Simulation summary

Within SevenNet-0 (machine-learned potential), Hf3TiCr2Si4 (space group Amm2, No. 38) (remark: doubtful: the cell and its end members may not have kept one structure) is found to have a mixing energy relative to Hf2CrSi2 and Ti2CrSi2 in the P4/mbm structure of 3.563 meV per atom.